r2SCAN predicts that titanium gallium boride (TiGaB) (space group P-6m2, #187) (biaxially strained by +1% in the (0001) plane) has an average DOS within approximately ±0.2 eV of the Fermi level of 0.154 states/eV per atom, an average vF of 3.224 10⁵ m/s, a strain energy of 3.409 meV/atom and a mean in-plane stress σ∥ (positive = tensile) of 4.314 GPa.
WC predicts that ZnScInSSe3 (space group P1) has an average volume per atom of 25.8 Å^3/atom.